RPBE on r2SCAN+rVV10 geometries gives a shorted capacitor of polar (Pca21) HfO2 (111) between Ru(0001) electrodes (6 cation planes thick, hcp Ru strained to fit the film, abrupt single-domain model, polarization counted from cubic fluorite, with 1/2 F added for each outermost cation at its top interface, polarized toward the top interface) (remark: not checked against measurements) a ΔΦ_Bn (top interface, vs. stoichiometric interface) of -0.04 eV. PBEsol on r2SCAN+rVV10 geometries gives a short-circuited Pt(111)/Hf₀.₅Zr₀.₅O₂(111)/Pt(111) capacitor with the film in the ferroelectric Pca2_1 phase (6 cation planes thick, ordered alloy, fcc Pt strained to fit the film, abrupt single-domain model, polarization counted from cubic fluorite, with W in place of all the outermost cations and 1 O added for each outermost cation at its top interface, polarized toward the top interface) (remark: not checked against measurements; an electrode reconstructed; the film became distorted at an interface; an electrode reconstructed in the reference capacitor) a ΔΦ_Bn (top interface, vs. stoichiometric interface) of -0.47 eV. RPBE on r2SCAN+rVV10 geometries predicts that a shorted metal-ferroelectric-metal structure of Pca2_1 Hf₀.₅Zr₀.₅O₂(111) with Ru(0001) as top and bottom electrodes (6 cation planes thick, ordered alloy, hcp Ru strained to fit the film, abrupt single-domain model, polarization counted from cubic fluorite, with Ge in place of all the outermost cations at its top interface, polarized toward the top interface) (remark: not checked against measurements; the film became distorted at an interface) has a ΔΦ_Bn (top interface, vs. stoichiometric interface) of 0.26 eV. RPBE on r2SCAN+rVV10 geometries gives a shorted metal-ferroelectric-metal structure of Pca2_1 Hf₀.₅Zr₀.₅O₂(001) with Mo(110) as top and bottom electrodes (8 cation monolayers, ordered alloy, bcc Mo epitaxially strained to the film, abrupt interfaces, single domain, cubic fluorite reference for P, modified top interface (outermost cations all Sc, 1/2 O vacancies per outermost cation), P directed from the top electrode into the film) (remark: not checked against measurements) a ΔΦ_Bn (top interface, vs. stoichiometric interface) of 0.93 eV.